Simulation summary

cubic MoIrGe (F4̄3m, #216) by LDA => near-Fermi-level density of states (DOS, window half-width ≈ 0.2 eV) 0.765 states/eV per atom, average electron speed at the Fermi level 3.659 10⁵ m/s
orthorhombic HfCuZn (Immm, #71) by PBEsol => near-Fermi-level density of states (DOS, window half-width ≈ 0.2 eV) 0.586 states/eV per atom, VRH shear modulus G 51.22 GPa, Young's modulus (Voigt–Reuss–Hill average) 135.7 GPa, ħω_p (directional average) 5.268 eV, (ρλ)_avg over directions 9.641 10⁻¹⁶ Ω m², VRH Poisson's ratio 0.324
cubic VPd₃ (Pm3̄m, #221), (111) biaxial strain, ε = +0.8% by HSE06 (remark: not the ground state) => near-Fermi-level density of states (DOS, window half-width ≈ 0.2 eV) 0.395 states/eV per atom, spin polarization around the Fermi energy 9.23 %, largest single-site spin moment (m_max) 1.899 μ_B, strain energy per atom -18.92 meV per atom, average in-plane stress (σ_xx + σ_yy)/2 (tensile > 0) 3.078 GPa
monoclinic In₂Mg (C2/m, #12) by r2SCAN (remark: doubtful) => near-Fermi-level density of states (DOS, window half-width ≈ 0.2 eV) 0.409 states/eV per atom